Calculated properties

According to PBEsol ΔSCF on r2SCAN+rVV10 geometries, a C atom (in C4H10O3P; bonded to 2 H, C and P) of reacted BuPO3H2 (split into C4H10O3P (on Hf) and H (on O)) on OH-terminated amorphous HfO₂ (6.7 OH nm⁻²) (coverage 0.42 per nm²) (remark: not checked against measurements; one small patch, and a learned potential made the glass; other products may be lower) has a core-level C 1s binding-energy shift (relative to C bonded to 2 H, C and P in gaseous BuPO3H2) of -1.42 eV.
At the r2SCAN ΔSCF on r2SCAN+rVV10 geometries level, a C atom (in C2H3O2; bonded to 2 O and C) of reacted acetic acid (split into C2H3O2 (on Ta) and H (on O)) on amorphous Ta2O5 with 4.7 OH per nm² (coverage 0.79 per nm²) (remark: not checked against measurements; one small patch, and a learned potential made the glass; the surface is metastable, as it has a lower form; other products may be lower) shows a C 1s core-level shift (CLS) from the line of C with bonds to 2 O and to C in gas-phase AcOH of -2.01 eV, a C 1s chemical shift in the initial-state approximation, referenced to carbon bonded to 2 O and one C in the free AcOH molecule of -0.25 eV and a relaxation contribution to the C 1s chemical shift, referenced to carbon bonded to 2 O and one C in the free AcOH molecule of -1.76 eV.
According to RPBE ΔSCF on r2SCAN+rVV10 geometries, a C atom (bonded to 3 H and N; one of 4 alike) of intact adsorbed Hf(NEtMe)4 on Mo(110) with half a monolayer of O adsorbed at three-fold hollows in a (2×1) pattern (coverage 0.55 per nm²) (remark: not checked against measurements; at best metastable, as a reacted form is lower) has a core-level C 1s binding-energy shift (relative to C bonded to 3 H and N in gaseous Hf(NEtMe)4, a mean over 4 such atoms, after adding the adsorbate-free surface's work function) of -0.83 eV.
According to r2SCAN ΔSCF on r2SCAN+rVV10 geometries, a C atom (bonded to 3 H and Si; C-Si 1.85 Å; one of 2 alike) of intact adsorbed SiMe3(NMe2) on bare 2×2 adatom–rest-atom reconstructed (111) face of Si (coverage 0.65 per nm²) (remark: not checked against measurements; the real surface's full reconstruction is left out) has a ΔBE(C 1s) vs. C bonded to 3 H and 1 Si in Me3SiNMe2(g) of 0.10 eV, an initial-state contribution to ΔE_B(C 1s), referenced to the C site with one Si and 3 H neighbors in (CH3)3SiN(CH3)2(g) of 1.61 eV and a final-state component of the C 1s CLS vs C bonded to 3 H and Si in Me3SiNMe2(g) of -1.51 eV.
At the PBEsol ΔSCF on r2SCAN+rVV10 geometries level, a C atom (bonded to 2 H and 2 C; C-C 1.52 to 1.53 Å) of intact adsorbed BuPO3H2 on OH-terminated amorphous Al₂O₃ (7.2 OH nm⁻²) (coverage 0.45 per nm²) (remark: not checked against measurements; one small patch, and a learned potential made the glass; the surface is metastable, as it has a lower form) shows a core-level C 1s binding-energy shift (relative to C bonded to 2 H and 2 C in gaseous BuPO3H2, 1.52 and 1.52 Å from its heavy neighbours) of -0.75 eV.
At the HSE06 ΔSCF on r2SCAN+rVV10 geometries level, a C atom (in a molecule with no bond to the surface; bonded to 2 H, N and C; one of 4 alike) of intact adsorbed Hf(NEtMe)4 on (101) face of alpha-cristobalite SiO₂ carrying 4.9 hydroxyls per square nanometre as single silanols (coverage 0.61 per nm²) (remark: not checked against measurements; at best metastable, as a reacted form is lower) shows a XPS chemical shift of C 1s vs. C bonded to 2 H, N and C in Hf(NEtMe)4(g) of 0.09 eV.
At the PBEsol ΔSCF on r2SCAN+rVV10 geometries level, a C atom (in C8H25HfN4; bonded to 3 H and N; C-N 1.48 Å; one of 2 alike) of reacted Hf(NMe2)4 (turned into C8H25HfN4 (with H from the slab, on O)) on β-Si3N4(0001) with 6.0 OH and 6.0 NH per nm² (coverage 0.67 per nm²) (remark: not checked against measurements; the surface is metastable, as it has a lower form; other products may be lower) shows a C 1s CLS referenced to C bonded to 3 H and N in free Hf(NMe2)4, average of 8 like atoms of 0.44 eV.
According to PBEsol ΔSCF on r2SCAN+rVV10 geometries, a C atom (in C5H5Ru; bonded to H, 2 C and Ru; one of 5 alike) of the adsorbed product of the step RuCp2 → Ru(C5H5)* + C5H5* on Pt(111) slab with a p(2×2) array of O adatoms in threefold fcc positions (¼ monolayer) (coverage 0.94 per nm²) (remark: not checked against measurements; the program warned about the relaxation's electronic state; the product may have lower forms) has a work-function-corrected C 1s BE shift (adsorbate-free surface Φ added) relative to C bonded to H, 2 C and Ru in gas-phase Ru(C5H5)2 of 0.26 eV.
According to r2SCAN ΔSCF on r2SCAN+rVV10 geometries, a C atom (in C6H18N3Sn; bonded to 3 H and N; one of 6 alike) of reacted Sn(NMe2)4 (split into C6H18N3Sn (on Ge) and C2H6N (on Ge)) on clean Ge(100)-p(2×2) with buckled dimers (coverage 0.78 per nm²) (remark: not checked against measurements; other products may be lower) has a C 1s CLS w.r.t. C coordinated to 3 H and 1 N in a free Sn(NMe2)4 molecule of -0.56 eV, an initial-state C 1s binding-energy shift vs. C bound to 3 H and N in gas-phase TDMASn of 1.24 eV and a core-hole screening contribution to the carbon 1s shift relative to C bonded to 3 H and N in gaseous Sn(NMe2)4 of -1.80 eV.
At the PBEsol ΔSCF on r2SCAN+rVV10 geometries level, a C atom (in C6H16NSi; bonded to 3 H and C; one of 4 alike) of reacted SiH3(NiPr2) (split into C6H16NSi (on Cu) and H (on Cu)) on bare Cu(100) (coverage 0.99 per nm²) (remark: not checked against measurements; other products may be lower; the hole is probably overscreened in this small cell; a charge-transfer final state, so the main line may lie higher) shows a work-function-corrected C 1s BE shift (adsorbate-free surface Φ added) relative to C bonded to 3 H and C in gas-phase SiH₃(NiPr₂) of -0.70 eV.
At the HSE06 ΔSCF on r2SCAN+rVV10 geometries level, a C atom (bonded to H, O and C, and to O of the surface) of intact adsorbed butanal on hydroxylated monoclinic ZrO2(-111), with 4.5 bridging OH per nm² (coverage 0.75 per nm²) (remark: not checked against measurements; a bond of the surface opens) shows a core-level C 1s binding-energy shift (relative to C bonded to H, O and C in gaseous butanal) of -1.34 eV.
According to PBEsol ΔSCF on r2SCAN+rVV10 geometries, a C atom (in C2H5; bonded to 2 H and C, and to O of the surface) of reacted ZnEt2 (split into C2H5Zn (on Cu and O) and C2H5O (with O from the slab, with no bond to the surface)) on pristine Cu₂O(111) (coverage 0.81 per nm²) (remark: not checked against measurements; another termination may be more stable; the surface is metastable, as it has a lower form; includes a rearrangement of the slab; other products may be lower; less sure, as electrons probably drifted into a level that the hole pulls down) has a CLS of C 1s relative to C bonded to 2 H, C and Zn in diethylzinc vapour of 1.65 eV.
At the PBEsol ΔSCF on r2SCAN+rVV10 geometries level, a C atom (bonded to 3 H and N; one of 2 alike) of intact adsorbed SiMe3(NMe2) on pristine InP(110) (coverage 0.68 per nm²) (remark: not checked against measurements) shows a ΔBE(C 1s) vs. C bonded to 3 H and 1 N in Me3SiNMe2(g) of -0.68 eV.
At the PBEsol ΔSCF on r2SCAN+rVV10 geometries level, a C atom (bonded to 3 H and C; one of 2 alike) of intact adsorbed iPrOH on bare GaAs(110) (coverage 0.74 per nm²) (remark: not checked against measurements) shows a C 1s core-level shift (CLS) relative to C bonded to 3 H and C in gas-phase iPrOH, averaged over 2 such atoms of -0.50 eV.
According to PBEsol ΔSCF on r2SCAN+rVV10 geometries, a C atom (in C5H7O2; bonded to 3 H and C; one of 2 alike) of reacted acetylacetone (enol) (split into C5H7O2 (on La) and H (on O)) on La₂O₃(0001) (hexagonal phase, clean surface) (coverage 0.83 per nm²) (remark: not checked against measurements; other products may be lower; a little less sure, as it converged slowly) has a core-level C 1s binding-energy shift relative to C bonded to 3 H and C in gaseous Hacac, a mean over 2 such atoms of -1.17 eV.
According to r2SCAN ΔSCF on r2SCAN+rVV10 geometries, a C atom (in C9H17N2Zr; bonded to 3 H and N; one of 4 alike) of the adsorbed product of the step ZrCp(NMe2)3 → Zr(C5H5)(NMe2)2* + NMe2* on wurtzite (B4) ZnO with a bare (101̄0) surface (coverage 0.75 per nm²) (remark: not checked against measurements; the product may have lower forms) has a C 1s CLS w.r.t. C coordinated to 3 H and 1 N in the free CpZr(NMe2)3 molecule of -0.10 eV, an initial-state part of the C 1s shift (relative to C bonded to 3 H and N in gaseous ZrCp(NMe2)3) of 0.94 eV and a C 1s CLS, final-state part, vs. C bonded to 3 H and N in ZrCp(NMe2)3(g) of -1.04 eV.
At the RPBE ΔSCF on r2SCAN+rVV10 geometries level, a C atom (bonded to 3 F, and to Ru of the surface) of intact adsorbed CF3 on H-covered Ru(0001) (θ = 1 ML, fcc sites) (coverage 0.99 per nm²) (remark: not checked against measurements; at best metastable, as a reacted form is lower) shows a work-function-corrected C 1s binding energy shift vs. C with 4 bonded H neighbours in CH₄ vapour (Φ of the adsorbate-free surface added) of 3.19 eV.
According to r2SCAN ΔSCF on r2SCAN+rVV10 geometries, a C atom (in C2H6Al; bonded to 3 H and Al; C-Al 1.97 Å) of the adsorbed product of the step O-H* + AlMe3 → O-AlMe2* + CH4 on hydroxylated anatase TiO₂(001) slab with 4.7 terminally bound OH per nm² of surface (coverage 0.78 per nm²) (remark: not checked against measurements; the real surface's full reconstruction is left out; the product may have lower forms) has a C 1s photoelectron binding-energy shift ΔE_b, taking C bonded to 3 H and Al in gaseous (CH3)3Al as zero of -1.10 eV, an initial-state contribution to ΔE_B(C 1s), referenced to the C site with one Al and 3 H neighbors in Al(CH3)3(g) of 0.04 eV and a ΔE_FS(C 1s) vs. C(3 H, Al) in AlMe3(g) of -1.14 eV.
At the PBEsol ΔSCF on r2SCAN+rVV10 geometries level, a C atom (in CO; bonded to O, and to Al of the surface) of the adsorbed product of the step CCTBA → CO* + C11H10Co2O5* (CCTBA dissociates at its Co-C bond) on bare (111)-oriented aluminum surface (coverage 0.91 per nm²) (remark: not checked against measurements; the product may have lower forms) shows a core-level C 1s binding-energy shift (relative to C bonded to O and Co in gaseous CCTBA, a mean over 6 such atoms, after adding the adsorbate-free surface's work function) of -3.36 eV.
At the r2SCAN ΔSCF on r2SCAN+rVV10 geometries level, a C atom (in C7H9; bonded to 2 H and 2 C) of the adsorbed product of the step Ru(EtCp)2 → Ru(EtCp)* + EtCp* on Ir(111) slab with a p(2×2) array of O adatoms in threefold fcc positions (¼ monolayer) (coverage 0.98 per nm²) (remark: not checked against measurements; the product may have lower forms) shows a core-level C 1s binding-energy shift (relative to C bonded to 2 H and 2 C in gaseous Ru(EtCp)2, after adding the adsorbate-free surface's work function) of -0.09 eV, an initial-state part of the C 1s shift (relative to C bonded to 2 H and 2 C in gaseous Ru(EtCp)2, after adding the adsorbate-free surface's work function) of 1.76 eV and a final-state (screening) part of the C 1s shift (relative to C bonded to 2 H and 2 C in gaseous Ru(EtCp)2, after adding the adsorbate-free surface's work function) of -1.85 eV.
According to RPBE ΔSCF on r2SCAN+rVV10 geometries, a C atom (bonded to 3 H and B) of intact adsorbed BMe3 on clean NiSi(010) (Pnma setting, b the shortest axis) (coverage 0.89 per nm²) (remark: not checked against measurements; the thin slab distorts; the surface is metastable, as it has a lower form) has a core-level C 1s binding-energy shift (relative to C bonded to 3 H and B in gaseous BMe3, after adding the adsorbate-free surface's work function) of -1.63 eV.
According to PBEsol ΔSCF on HSE06 geometries, a C atom (bonded to 3 Si at 1.79 Å; 2.2 Å from the defect's centre; 3.9 Å into the 4H-SiC from the interface at the Si face (0001) of 4H-SiC) at a Si vacancy with added 2 H (charge -2; 3.4 Å into the 4H-SiC from the interface at the Si face (0001) of 4H-SiC) in a stack of SiO2 on the polar faces of 4H-SiC (remark: atoms' shifts narrowly missed their lab check; one small model of the interface) has a C 1s BE shift vs. the same atom without the defect of -2.37 eV, an initial-state contribution to the C 1s core-level shift relative to the same atom without the defect of -2.23 eV and a contribution of final-state screening to the carbon 1s XPS shift compared with the same atom without the defect of -0.14 eV.
At the PBEsol ΔSCF on r2SCAN+rVV10 geometries level, a C atom (in C3H10AlN2O; bonded to 3 H and C; one of 2 alike) of the adsorbed product of the step N-AlMe(OiPr)* + N2H4 → N-Al(OiPr)(NHNH2)* + CH4 (earlier: AlMe2(OiPr) monomer binds at N-H and loses Me as CH4) on AlN(10-10), with one NH2 on each top Al and one H on each top N (coverage 1.08 per nm²) (remark: not checked against measurements; the product may have lower forms) shows a C 1s core-level shift with respect to C bound to 3 H and one C in gas-phase dimethylaluminum isopropoxide (DMAI) of -1.05 eV.
At the PBEsol ΔSCF on r2SCAN+rVV10 geometries level, a C atom (in C2H5; bonded to 2 H and C, and to Ge of the surface) of reacted ZnEt2 (split into C2H5ClZn (with Cl from the slab, on Cl) and C2H5 (on Ge)) on Cl-terminated Si₀.₅Ge₀.₅(100)-(2×1) (one Cl per dimer atom) (coverage 0.82 per nm²) (remark: not checked against measurements; one random arrangement of the alloy; other products may be lower) shows a CLS of C 1s relative to C bonded to 2 H, C and Zn in diethylzinc vapour of -0.13 eV.